At the SG4 level, Ba2CN2BrCl (Cm) shows a Hill shear modulus of 11.23 GPa, an E_Hill of 30.52 GPa, a highest Gamma-point phonon wavenumber of the calculated cell of 2019 cm^-1, a mixing energy relative to Ba2CN2Br2 and Ba2CN2Cl2 in the C2/m structure of 5.523 meV per atom, an isotropic Poisson ratio (VRH) of 0.359 and a longitudinal wave velocity of the polycrystalline aggregate of 3.542 km s⁻¹.